## monoclinic hafnium oxide, S–Sc defect pair (SO–ScHf), q = +3, 3-fold coordinated O site, host O–Hf bond lengths 2.04–2.14 Å
r2SCAN results
remark: such values missed their lab check
initial-state shift in O 1s core-electron binding energy (ΔCEBE) from its perfect-crystal value, for a single atom 3.1 Å from the defect center: 0.77 eV
initial-state shift in O 1s core-electron binding energy (ΔCEBE) from its perfect-crystal value, for a single atom 3.2 Å from the defect center: 1.04 eV
initial-state shift in O 1s core-electron binding energy (ΔCEBE) from its perfect-crystal value, for a single atom 3.4 Å from the defect center: 0.48 eV
initial-state shift in O 1s core-electron binding energy (ΔCEBE) from its perfect-crystal value, for a single atom 3.7 Å from the defect center: 0.53 eV
initial-state shift in O 1s core-electron binding energy (ΔCEBE) from its perfect-crystal value, for a single atom 5.0 Å from the defect center: 0.93 eV